Computed values

ScAlB$_2$O$_6$ (R$\bar{3}$, no. 148) by r2SCAN with independent particles and HSE06's gap => Abbe number 63.7, spread of the onset of absorption between polarisations 0.06 eV, electronic permittivity by independent particles 3.13, limiting solar efficiency of a film 500 nm thick 0.0 %, absorption coefficient at 589 nm 0.00 per μm
Pt$_2$Y$_5$O$_{12}$ (C2/m, no. 12) by r2SCAN (remark: the magnetic order is undecided) => largest atomic moment 0.18 μB, magnetisation 0.05 T, size of the spin polarisation at Fermi level 91 %, lead of parallel spins over the best other order 0.0 meV per magnetic atom
BSb (F-43m) by r2SCAN => formation energy 0.30 eV per atom
SbAs3Te6 (Cm) by HSEsol => formation energy -0.03 eV per atom